Calculated properties

compound, space group, case, method, remark, result
Ba3V1.3Nb0.7O8, #166, random alloy, DFT-r2SCAN, -, mixing energy 3.0 meV/atom; interaction parameter 0.086 eV per shared site; density 5.23 g/cm³; volume above Vegard's law -0.1 %
SrAgRhGe2, I4/mmm, random alloy, DFT-r2SCAN, -, mixing energy 74.1 meV/atom; interaction parameter 0.741 eV per shared site; density 7.28 g/cm³; volume above Vegard's law -0.2 %
Ni1.5Nb1.5P, I-4, random alloy, DFT-r2SCAN, "The cell didn't keep the structure that is given, since its atoms moved up to 1.6 Å from their sites, so its values are those of a distorted form", mixing energy 57.9 meV/atom; interaction parameter 0.309 eV per shared site; density 7.77 g/cm³; volume above Vegard's law 3.6 %
GeS0.75Se0.25, #62, random alloy, r²SCAN+rVV10, -, mixing energy 3.7 meV/atom; interaction parameter 0.039 eV per shared site; density 4.44 g/cm³; volume above Vegard's law 0.4 %
Fe0.25Zr0.75Pt3, #221, random alloy, DFT-r2SCAN, -, mixing energy -3.5 meV/atom; interaction parameter -0.074 eV per shared site; density 17.45 g/cm³; volume above Vegard's law 0.2 %
Ti2Ga0.25Ge0.75C, P63/mmc, random alloy, DFT-r2SCAN, -, mixing energy -8.0 meV/atom; interaction parameter -0.171 eV per shared site; density 5.58 g/cm³; volume above Vegard's law -0.1 %
Nb0.5V0.5As2, #12, random alloy, DFT-r2SCAN, -, mixing energy 19.0 meV/atom; interaction parameter 0.228 eV per shared site; density 7.15 g/cm³; volume above Vegard's law 0.4 %
Zr0.233Ta0.767C, #225, random alloy, DFT-r2SCAN, -, mixing energy -15.4 meV/atom; interaction parameter -0.172 eV per shared site; density 12.42 g/cm³; volume above Vegard's law -0.4 %
Cu2CdSi0.5Ge0.5S4, #31, random alloy, DFT-r2SCAN, -, mixing energy 0.8 meV/atom; interaction parameter 0.025 eV per shared site; density 4.46 g/cm³; volume above Vegard's law 0.0 %
W0.75Au0.25, #229, random alloy, DFT-r2SCAN, -, mixing energy 344.1 meV/atom; interaction parameter 1.835 eV per shared site; density 19.1 g/cm³; volume above Vegard's law -0.3 %
V0.5Ti0.5B2, #191, random alloy, DFT-r2SCAN, -, mixing energy 8.3 meV/atom; interaction parameter 0.100 eV per shared site; density 4.84 g/cm³; volume above Vegard's law -0.1 %
Y0.5Sc1.5O3, Ia-3, random alloy, DFT-r2SCAN, -, mixing energy 24.4 meV/atom; interaction parameter 0.325 eV per shared site; density 4.21 g/cm³; volume above Vegard's law 0.1 %
Gd0.875Y0.125NbO4, #15, random alloy, DFT-r2SCAN, -, mixing energy 0.3 meV/atom; interaction parameter 0.017 eV per shared site; density 6.69 g/cm³; volume above Vegard's law 0.0 %
Y0.5La0.5B6, Pm-3m, random alloy, DFT-r2SCAN, -, mixing energy 1.5 meV/atom; interaction parameter 0.043 eV per shared site; density 4.24 g/cm³; volume above Vegard's law 0.0 %
Y0.25Sr0.75B6, #221, random alloy, DFT-r2SCAN, -, mixing energy -6.2 meV/atom; interaction parameter -0.232 eV per shared site; density 3.53 g/cm³; volume above Vegard's law -0.3 %
Si1.875Fe1.125N4, #176, random alloy, DFT-r2SCAN, -, mixing energy 106.7 meV/atom; interaction parameter 1.063 eV per shared site; density 3.65 g/cm³; volume above Vegard's law 3.1 %
Pt0.25Pd0.75Te2, P-3m1, random alloy, r²SCAN+rVV10, -, mixing energy 1.3 meV/atom; interaction parameter 0.020 eV per shared site; density 8.61 g/cm³; volume above Vegard's law 0.3 %
Zn0.75Cu0.25O, #186, random alloy, DFT-r2SCAN, -, mixing energy 34.3 meV/atom; interaction parameter 0.366 eV per shared site; net spin moment 0.12 μB/atom; density 5.74 g/cm³; volume above Vegard's law 0.4 %
CaSn0.75Rh0.25O3, #62, random alloy, DFT-r2SCAN, -, mixing energy 18.8 meV/atom; interaction parameter 0.501 eV per shared site; net spin moment 0.05 μB/atom; density 5.56 g/cm³; volume above Vegard's law 0.2 %
LaCu0.25Rh0.75Ge2, #63, random alloy, DFT-r2SCAN, -, mixing energy -1.4 meV/atom; interaction parameter -0.031 eV per shared site; density 7.63 g/cm³; volume above Vegard's law -0.1 %
Pd0.75Ir0.25Si, #62, random alloy, DFT-r2SCAN, -, mixing energy -30.8 meV/atom; interaction parameter -0.328 eV per shared site; density 8.88 g/cm³; volume above Vegard's law -0.1 %
ZnSn0.5Ge0.5P2, #122, random alloy, DFT-r2SCAN, -, mixing energy 10.6 meV/atom; interaction parameter 0.169 eV per shared site; density 4.36 g/cm³; volume above Vegard's law 0.1 %
Cu2Cd0.9Zn0.1GeTe4, #121, random alloy, r²SCAN+rVV10, -, mixing energy 0.4 meV/atom; interaction parameter 0.038 eV per shared site; density 6.05 g/cm³; volume above Vegard's law 0.0 %
Ti0.5V0.5Au4, #87, random alloy, DFT-r2SCAN, -, mixing energy -0.6 meV/atom; interaction parameter -0.012 eV per shared site; density 16.38 g/cm³; volume above Vegard's law -0.2 %
Mn0.5Co0.5B, #62, random alloy, DFT-r2SCAN, -, mixing energy 49.9 meV/atom; interaction parameter 0.399 eV per shared site; net spin moment 0.58 μB/atom; density 7.04 g/cm³; volume above Vegard's law 0.7 %
CuAl0.625Ga0.375Te2, I-42d, random alloy, r²SCAN+rVV10, -, mixing energy 0.5 meV/atom; interaction parameter 0.008 eV per shared site; density 5.57 g/cm³; volume above Vegard's law 0.0 %
CuIn0.125Ga0.875Se2, #122, random alloy, DFT-r2SCAN, -, mixing energy 2.8 meV/atom; interaction parameter 0.104 eV per shared site; density 5.56 g/cm³; volume above Vegard's law 0.0 %
CaNi1.5Co0.5Ge2, I4/mmm, random alloy, DFT-r2SCAN, -, mixing energy -1.8 meV/atom; interaction parameter -0.025 eV per shared site; density 6.16 g/cm³; volume above Vegard's law 0.4 %
Sr0.25Ba0.75Bi2Ta2O9, #139, random alloy, DFT-r2SCAN, "The cell didn't keep the structure that is given, since the atoms of one kind of site moved 0.51 Å together, so its values are those of a distorted form", mixing energy -16.7 meV/atom; interaction parameter -1.245 eV per shared site; density 8.79 g/cm³; volume above Vegard's law 3.8 %
Nb0.75Mn0.25NiP, #62, random alloy, DFT-r2SCAN, -, mixing energy 16.1 meV/atom; interaction parameter 0.257 eV per shared site; density 7.55 g/cm³; volume above Vegard's law 0.6 %
La1.792Lu0.208O3, Ia-3, random alloy, DFT-r2SCAN, -, mixing energy 16.3 meV/atom; interaction parameter 0.436 eV per shared site; density 6.19 g/cm³; volume above Vegard's law -0.1 %
Sr0.875Ca0.125V3O7, Pnma, random alloy, r²SCAN+U, -, mixing energy 1.1 meV/atom; interaction parameter 0.116 eV per shared site; net spin moment 0.00 μB/atom; density 3.84 g/cm³; volume above Vegard's law -0.3 %